Computed values

* Mg$_2$La$_2$Ag$_3$AuGa$_2$ [C2, no. 5]: DFT (PBEsol) average volume per atom 21.6 Å3/atom